Compound & Space group & Method & Result \\
\hline
AuPt$_{7}$Zr$_{2}$ & Amm2 & PBEsol & enthalpy of formation -0.85 eV atom⁻¹ \\
B$_{3}$CCo$_{4}$W$_{4}$ & Pm & r2SCAN & shear modulus 199 GPa; Young's modulus (Y) 504 GPa \\
CaAl2ON2 & Cmc21 & r2SCAN+U ΔSCF, scaled to measurement & est. first 4f-to-5d transition energy of Ce(III) in absorption 2.80 eV \\
ordered CaGa$_{1.75}$Al$_{0.25}$O$_{4}$ & P2$_{1}$ & r2SCAN & enthalpy of formation -2.57 eV atom⁻¹ \\